Calculated properties

crystal  space group  system  theory  result
intermetallic Cu2Co2PtNi  P4/mmm, no. 123  -0.5% biaxial strain in the (001) plane  SevenNet-l3i5 (machine-learned potential)  E(ε) − E(0) 0.278 meV per atom; average in-plane stress (tensile positive) -0.731 GPa
AlGa4P4As  Imm2, no. 44  -0.8% biaxial strain in the (010) plane  BEEF-vdW  E(ε) − E(0) 1.497 meV per atom; average in-plane stress (tensile positive) -1.346 GPa
ZnTiN2  I-42d  +4.5% biaxial strain in the (001) plane, other dimensions held  DFT-PBEsol  E(ε) − E(0) 46.40 meV per atom; average in-plane stress (tensile positive) 13.29 GPa
Fr2AgGaF6  Fm-3m  +0.75% biaxial strain in the (111) plane  PET-MAD-S 1.6 (machine-learned potential)  E(ε) − E(0) 0.177 meV per atom; average in-plane stress (tensile positive) 0.446 GPa
27R-silicon carbide  -  +1.6% biaxial strain in the (0001) plane, other dimensions held  DFT-PBEsol  E(ε) − E(0) 9.709 meV per atom; average in-plane stress (tensile positive) 9.086 GPa
tetrarooseveltite (bismuth arsenate)  -  -1.5% biaxial strain in the (110) plane  DFT-r2SCAN  E(ε) − E(0) 3.512 meV per atom; average in-plane stress (tensile positive) -3.017 GPa
monoclinic hafnium molybdate  C2/c, no. 15  +1% biaxial strain in the (001) plane  DFT-r2SCAN  E(ε) − E(0) 1.596 meV per atom; average in-plane stress (tensile positive) 1.944 GPa
Zn2STe  P3m1, no. 156  +3% uniaxial strain along [11-20]  DFT-PBEsol  E(ε) − E(0) 4.602 meV per atom; tension-positive uniaxial stress 2.064 GPa
Zn3Cd4S6Se  R3m, no. 160  +1% biaxial strain in the (0001) plane  DFT-r2SCAN  E(ε) − E(0) 1.555 meV per atom; average in-plane stress (tensile positive) 1.058 GPa
cubic dicalcium stannide  Fm-3m, no. 225  -2% uniaxial strain along [001]  TM  E(ε) − E(0) 3.499 meV per atom; tension-positive uniaxial stress -1.320 GPa
AgNCO  Cmcm, no. 63  +0.8% biaxial strain in the (010) plane  rVV10  E(ε) − E(0) 0.182 meV per atom; average in-plane stress (tensile positive) 0.234 GPa
magnesium mercury sulfide Mg2Hg5S7  R3m, no. 160  +4.5% shear strain between [0001] and [1-100]  PET-OMAD-S (machine-learned potential)  E(ε) − E(0) 2.036 meV per atom; shear stress 0.600 GPa
tantalum arsenide  I41md, no. 109  +1.5% uniaxial strain along [001]  HISS  E(ε) − E(0) 2.806 meV per atom; tension-positive uniaxial stress 3.516 GPa
Ga3In2NAs4  R3m, no. 160  +2% biaxial strain in the (0001) plane  r2SCAN+rVV10  E(ε) − E(0) 8.552 meV per atom; average in-plane stress (tensile positive) 3.026 GPa
barium strontium fluoride BaSrF2  R-3m, no. 166  +3% biaxial strain in the (0001) plane, other dimensions held  HSE12s  E(ε) − E(0) 12.45 meV per atom; average in-plane stress (tensile positive) 2.175 GPa
chalcopyrite CuGaSe2  I-42d  -0.5% biaxial strain in the (100) plane  PET-OMat-S (machine-learned potential)  E(ε) − E(0) 0.283 meV per atom; average in-plane stress (tensile positive) -0.391 GPa
Nb3Ta3As3Sb2P  C2, no. 5  -2.25% biaxial strain in the (001) plane  DFT-PBEsol  E(ε) − E(0) 23.82 meV per atom; average in-plane stress (tensile positive) -9.800 GPa
vanadium molybdenum oxide V2MoO8  Cmm2, no. 35  -2% biaxial strain in the (001) plane  DFT-r2SCAN  E(ε) − E(0) 10.04 meV per atom
gray selenium  -  -2% biaxial strain in the (10-10) plane  rev-vdW-DF2  E(ε) − E(0) 3.883 meV per atom; average in-plane stress (tensile positive) -1.184 GPa
GaBNP  Pmc21  -3.6% uniaxial strain along [100], other dimensions held  DFT-PBEsol  E(ε) − E(0) 16.32 meV per atom; tension-positive uniaxial stress -12.42 GPa
rock salt indium monoselenide  -  +2.25% biaxial strain in the (001) plane  PET-OMAD-S (machine-learned potential)  E(ε) − E(0) 6.633 meV per atom; average in-plane stress (tensile positive) 1.813 GPa
ZrHgCu2Se2Te2  Fmm2, no. 42  -1% biaxial strain in the (100) plane  PET-OMat-S (machine-learned potential)  E(ε) − E(0) 1.287 meV per atom; average in-plane stress (tensile positive) -0.721 GPa
RuPbTeO6  P312, no. 149  -1% biaxial strain in the (0001) plane  SevenNet-0 (machine-learned potential)  E(ε) − E(0) 1.453 meV per atom; average in-plane stress (tensile positive) -1.558 GPa
c-Zr3N4  I-43d  -0.5% biaxial strain in the (110) plane  AM05  E(ε) − E(0) 0.915 meV per atom; average in-plane stress (tensile positive) -2.483 GPa